Simulation summary

Cl-terminated Si(100)-(2×1), one Cl per surface dimer atom, methoxo(methyl)bis(methylcyclopentadienyl)hafnium adsorbed, in-plane cell area 1.18 nm², pressure of the gas 10 Pa
functional: transition-state theory on HSE06-D3(BJ)//r²SCAN+rVV10
remark: not checked against measurements
log₁₀ of the equilibrium fractional surface coverage of the undissociated molecule at 250 °C, reactions excluded: -8.8

a-SiO$_2$ (4.1 OH/nm²), H2 adsorbed on a full inhibitor layer of butyl(dimethylamino)dimethylsilane (bound by SiMe2(nBu)(NMe2) + H* → SiC6H15* + C2H7N; 2.1 per nm²), surface cell area 1.45 nm²
functional: HSE06-D3(BJ)//r²SCAN+rVV10
remark: r2SCAN+rVV10 missed its lab check on layers' densities and losses; one patch of a glass that a learned potential made; the slab has a lower form
energy change on adsorption of the intact molecule (negative if bound): -0.04 eV

bare TiN(100), reaction CH3O3S* → CH3O2S* + O* at a full inhibitor layer of methanesulfonic acid (bound by MeSO3H → CH3SO3* + ½ H2; 5.6 per nm²), 1.78 nm² cell
functional: transition-state theory on r²SCAN+rVV10
remark: this method missed its lab check on layers' densities and losses; faster ways of decomposing weren't searched; the product can fall back, so it assumes a further step that takes 1 s; the products may lie far above their lowest places; with estimated vibrations
log10 of net reaction events per site per second at 150 °C, disregarding competing reactions: -19.4
log10 of net reaction events per site per second at 250 °C, disregarding competing reactions: -15.6
log10 of net reaction events per site per second at 350 °C, disregarding competing reactions: -13.1
log10 of net reaction events per site per second at 450 °C, disregarding competing reactions: -11.2

a-HfO$_2$ (6.7 OH/nm²), H2O adsorbed on a full inhibitor layer of iodoethane (bound by EtI → C2H5* + I*; 1.7 per nm²), surface cell area 1.19 nm²
functional: rev-vdW-DF2//r²SCAN+rVV10
remark: r2SCAN+rVV10 missed its lab check on layers' densities and losses; one patch of a glass that a learned potential made
energy change on adsorption of the intact molecule (negative if bound): -0.67 eV

W(110) (clean surface), reaction [C4H9S]* + ZrCp(NMe2)3 → NMe2* + [C4H9S]Zr(C5H5)(NMe2)2 (ZrCp(NMe2)3 = (cyclopentadienyl)tris(dimethylamido)zirconium) at a full inhibitor layer of butanethiol (bound by BuSH → C4H9S* + ½ H2; 6.1 per nm²), in-plane cell area 1.48 nm², pressure of the gas 10 Pa
functional: transition-state theory on optB88-vdW//r²SCAN+rVV10
remark: not checked against measurements; an inhibitor lifts off the surface, over an unknown barrier; from a constrained structure, not a true saddle; with estimated vibrations
log10 k$_{fwd}$ (k$_{fwd}$ in s⁻¹, adsorbed reactant) at 250 °C: -73.8

Cu(100) (clean surface), reaction Ru(EtCp)2 → C14H17Ru* + H* (by C-H scission; Ru(EtCp)2 = bis(ethylcyclopentadienyl)ruthenium), in-plane cell area 1.01 nm², pressure of the gas 10 Pa
functional: transition-state theory on r²SCAN+rVV10
remark: this method missed its lab check on sticking probabilities
log10(k_−1/s⁻¹) for the reverse step at 250 °C: 2.8
log10 of the reactive sticking coefficient at 250 °C: -2.3

bare CoSi2(111), ending in a Si-Co-Si trilayer, tetrakis(dimethylamido)hafnium adsorbed on a full inhibitor layer of aniline (bound by aniline → C6H6N* + H*; 3.6 per nm²), 1.10 nm² cell
functional: transition-state theory on rev-vdW-DF2//r²SCAN+rVV10
remark: not checked against measurements; with estimated vibrations
log10(k$_{des}$/s⁻¹) for molecular desorption at 150 °C: 12.7

bare Ru(0001), reaction [C6H5S]* + HfCp(NMe2)3 → NMe2* + [C6H5S]Hf(C5H5)(NMe2)2* (HfCp(NMe2)3 = (cyclopentadienyl)tris(dimethylamido)hafnium) at a full inhibitor layer of benzenethiol (bound by PhSH → C6H5S* + ½ H2; 1.9 per nm²), 1.57 nm² cell, gas at 10 Pa
functional: transition-state theory on r²SCAN+rVV10
remark: not checked against measurements; an unconfirmed saddle; with estimated vibrations
lg(A/s⁻¹) for the forward reaction of the adsorbed reactant, T = 250 °C: 8.4
log10 k$_{fwd}$ (k$_{fwd}$ in s⁻¹, adsorbed reactant) at 250 °C: -10.2

hydroxylated wurtzite ZnO(0001) (5.6 bridging OH/nm²), reaction HfCl4 → HfCl3* + Cl* at a full inhibitor layer of butanethiol (bound by BuSH + OH* → C4H9S* + H2O; 5.5 per nm²), less one molecule per cell,, surface cell area 1.44 nm²
functional: r²SCAN+rVV10
remark: not checked against measurements; the polar slab has an unscreened field; the top may be a constrained point on the way into the layer; the top of the way in, as none of the reaction's own was located
E$_{TS}$ relative to the separated reactants: 0.25 eV

hydroxylated hexagonal La2O3(0001), with 10.0 OH per nm², HfCl4 adsorbed on a full inhibitor layer of aniline (bound by aniline + OH* → C6H6N* + H2O; 3.3 per nm²), less one molecule per cell,, 1.20 nm² cell, gas at 10 Pa
functional: transition-state theory on ωB97M-V//r²SCAN+rVV10
remark: not checked against measurements; the slab has a lower form; the surface has many forms, and lower ones may exist; with estimated vibrations
log₁₀ of the equilibrium fractional surface coverage of the undissociated molecule at 250 °C, reactions excluded: 0.0

clean C54-TiSi$_2$(001), reaction C4H10O3P* + H2O → BuPO3H2 + OH* at a full inhibitor layer of butylphosphonic acid (bound by BuPO3H2 → PC4H10O3* + H*; 3.8 per nm²), surface cell area 1.57 nm²
functional: optB88-vdW//r²SCAN+rVV10
remark: r2SCAN+rVV10 missed its lab check on layers' densities and losses; includes a rearrangement of the surface; the saddle may be that of another motion; the slab has a lower form
reaction barrier from the adsorbed state: 0.86 eV

amorphous Si$_3$N$_4$, surface groups: 4.3 NH$_2$/nm² + 4.3 NH/nm², reaction N-[C6H12BO2]* + HfCl4 → N-HfCl3* + [C6H12BO2]Cl at a full inhibitor layer of pinacolborane (bound by HBpin + H* → BC6H12O2* + H2; 1.7 per nm²), less one molecule per cell,, surface cell area 1.16 nm²
functional: rev-vdW-DF2//r²SCAN+rVV10
remark: not checked against measurements; its edge-sharing tetrahedra may be unusually reactive; one patch of a glass that a learned potential made; the slab has a lower form
E$_{TS}$ relative to the separated reactants: 0.53 eV
reaction barrier from the adsorbed state: 2.32 eV
energy of the adsorbed products relative to the separated reactants: -0.27 eV
ΔE$_{rxn}$ (separated reactants → separated products): 0.38 eV